Simulation summary

Compound & Case & Method & Remark & Arrhenius activation energy at 250 °C, relative to the adsorbed state [eV] & Decadic logarithm of the rate coefficient in s⁻¹ for reaction out of the adsorbed state at 250 °C & lg(k$_{rev}$/s⁻¹), T = 250 °C & Arrhenius-form activation energy for release of the gaseous product from the surface at 250 °C [eV] & log10(k$_{des}$/s⁻¹) of the gaseous product at 250 °C & log10 of the reactive sticking coefficient at 250 °C \\
\hline
amorphous Al2O3 with 7.2 OH per nm², carrying the product of Mo(cht)(CO)3 → Mo(cht)(CO)2* + CO & reaction Mo(cht)(CO)2* + H2 → Mo(cht)(CO)2(H2) (which leaves the surface), supercell area 1.11 nm², p$_{gas}$ = 10 Pa & transition-state theory on ωB97M-V//r²SCAN+rVV10 & not checked against measurements; one patch of a glass that a learned potential made; the slab has a lower form & 0.87 & 3.5 & 9.0 & 0.97 & 9.2 & -9.4 \\